Computed values

CoTiWO6 (P-31c, #163) by r²SCAN+U → energy above hull 79 meV/atom, density 6.52 g/cm³
Ag3SbBr2F6 (C2/m, #12) by r²SCAN+SOC → valence spin splitting 0.00 meV, valence spin splitting coefficient α 0.00 eV Å, conduction spin splitting 0.00 meV, conduction spin splitting coefficient α 0.00 eV Å